DFT results

crystal, space group, method, result
CrMnB2, Amm2, DFT (r2SCAN), worst-axis resistivity scaling figure of merit ρ0 × λ 26.0 ×10⁻¹⁶ Ω m²
Ta₂CSeS, P3m1, r2SCAN+rVV10, worst-axis resistivity scaling figure of merit ρ0 × λ 456 ×10⁻¹⁶ Ω m²
Ti₃FePd₂Al₃, P6̄2m, DFT (r2SCAN), worst-axis resistivity scaling figure of merit ρ0 × λ 46.7 ×10⁻¹⁶ Ω m²; current spin polarization -4 %
MgMnTiS4, Imma, DFT (r2SCAN), worst-axis resistivity scaling figure of merit ρ0 × λ 142 ×10⁻¹⁶ Ω m²; current spin polarization 100 %
CrRh6Ir, P4/mmm, DFT (r2SCAN), worst-axis resistivity scaling figure of merit ρ0 × λ 8.45 ×10⁻¹⁶ Ω m²
Ca₅Au₅Zn₂, C2/m, DFT (r2SCAN), worst-axis resistivity scaling figure of merit ρ0 × λ 23.7 ×10⁻¹⁶ Ω m²
La₄AsP₂, Cmcm, r2SCAN+rVV10, worst-axis resistivity scaling figure of merit ρ0 × λ 185 ×10⁻¹⁶ Ω m²
MgPdPt₂, P4/mmm, DFT (r2SCAN), worst-axis resistivity scaling figure of merit ρ0 × λ 6.68 ×10⁻¹⁶ Ω m²
Hf2NbFe, P4/mmm, DFT (r2SCAN), worst-axis resistivity scaling figure of merit ρ0 × λ 17.1 ×10⁻¹⁶ Ω m²; current spin polarization -7 %
SrYSi₂, Amm2, DFT (r2SCAN), worst-axis resistivity scaling figure of merit ρ0 × λ 143 ×10⁻¹⁶ Ω m²
Sc₂Mo₃Ge₄, Pnma, DFT (r2SCAN), worst-axis resistivity scaling figure of merit ρ0 × λ 97.3 ×10⁻¹⁶ Ω m²
Ti3C2 MXene, P63/mmc, DFT (r2SCAN), worst-axis resistivity scaling figure of merit ρ0 × λ 43.6 ×10⁻¹⁶ Ω m²
ScW3B4, Pmm2, DFT (r2SCAN), worst-axis resistivity scaling figure of merit ρ0 × λ 30.9 ×10⁻¹⁶ Ω m²
ordered AgGa₀.₅Al₁.₅, P6₃/mmc, DFT (r2SCAN), worst-axis resistivity scaling figure of merit ρ0 × λ 19.7 ×10⁻¹⁶ Ω m²
La₃IrAg₂, Cmmm, DFT (r2SCAN), worst-axis resistivity scaling figure of merit ρ0 × λ 22.4 ×10⁻¹⁶ Ω m²
Y₂InS, R3̄m, r2SCAN+rVV10, worst-axis resistivity scaling figure of merit ρ0 × λ 24.2 ×10⁻¹⁶ Ω m²
Ag₅Br₇, P1̄, r2SCAN+rVV10, worst-axis resistivity scaling figure of merit ρ0 × λ 211 ×10⁻¹⁶ Ω m²
Y4InGe3, Pmm2, DFT (r2SCAN), worst-axis resistivity scaling figure of merit ρ0 × λ 65.1 ×10⁻¹⁶ Ω m²
La4Ni2In3, P2/m, DFT (r2SCAN), worst-axis resistivity scaling figure of merit ρ0 × λ 37.7 ×10⁻¹⁶ Ω m²
Ba₉Al₄, I4/m, DFT (r2SCAN), worst-axis resistivity scaling figure of merit ρ0 × λ 46.3 ×10⁻¹⁶ Ω m²; current spin polarization -3 %
La₂Ru₂Ge, C2/c, DFT (r2SCAN), worst-axis resistivity scaling figure of merit ρ0 × λ 65.8 ×10⁻¹⁶ Ω m²
MoNi₆Ga, P4/mmm, DFT (r2SCAN), worst-axis resistivity scaling figure of merit ρ0 × λ 26.8 ×10⁻¹⁶ Ω m²
Y₂AuAl₃, Cm, DFT (r2SCAN), worst-axis resistivity scaling figure of merit ρ0 × λ 27.6 ×10⁻¹⁶ Ω m²; current spin polarization 25 %
LaY₂Pd₂, P4/mbm, DFT (r2SCAN), worst-axis resistivity scaling figure of merit ρ0 × λ 19.6 ×10⁻¹⁶ Ω m²